Simulation summary

[r2SCAN] CrAu6Zn [P4/mmm]: calculated band gap with SOC = 0.00 eV